CdZnHf<sub>2</sub>N<sub>4</sub> (P3m1) was studied in r2SCAN+rVV10, where its modulus of rigidity (G) equals 71.1 GPa and its Young's modulus equals 190 GPa.
CsInTe<sub>2</sub> (C2/c) was studied in r2SCAN+rVV10, where its modulus of rigidity (G) equals 6 GPa and its Young's modulus equals 16 GPa.
Within r2SCAN, inverse perovskite Ti<sub>3</sub>AlN is found to have a modulus of rigidity (G) of 28 GPa and a Young's modulus of 81 GPa.
Mg2TiO3 (P-1) was studied in r2SCAN, where its modulus of rigidity (G) equals 117 GPa and its Young's modulus equals 287 GPa.
KNaNi<sub>2</sub>O<sub>4</sub> (P2<sub>1</sub>/c) was studied in r2SCAN+U, where its modulus of rigidity (G) equals 72 GPa and its Young's modulus equals 181 GPa.
Within r2SCAN, Sc<sub>5</sub>Se<sub>6</sub> (C2/m) is found to have a modulus of rigidity (G) of 49 GPa and a Young's modulus of 119 GPa.
Within r2SCAN+U, CaCuPt<sub>2</sub>O<sub>6</sub> (C2/m) is found to have a modulus of rigidity (G) of 50 GPa and a Young's modulus of 128 GPa.
Within r2SCAN+U, WMo<sub>3</sub>O<sub>6</sub> (R3) is found to have a modulus of rigidity (G) of 52 GPa and a Young's modulus of 143 GPa.
Within r2SCAN, Ta3Sn (Pm-3n) is found to have a modulus of rigidity (G) of 38 GPa and a Young's modulus of 106 GPa.
Within r2SCAN+rVV10, CuIn<sub>3</sub>Se<sub>5</sub> (P1) is found to have a modulus of rigidity (G) of 19 GPa and a Young's modulus of 48 GPa.
Cs2NaAcF6 (Fm-3m) was studied in r2SCAN, where its modulus of rigidity (G) equals 15 GPa and its Young's modulus equals 38 GPa.
RbPrSe<sub>4</sub> (I4/mcm) was studied in r2SCAN+rVV10, where its modulus of rigidity (G) equals 21 GPa and its Young's modulus equals 53 GPa.